A pair made of interstitial O and interstitial O in baddeleyite-type hafnium oxide (charge -1, spin 1/2, about C1 symmetry, nucleus: O with 3 Hf at 2.03 to 2.11 Å and 1 O at 2.27 Å, 2.27 Å from the atom with the most spin) was studied in HSE (remark: this charge is never the stable one), where its net p spin on the atom (in its PAW sphere) equals 0.020 electrons.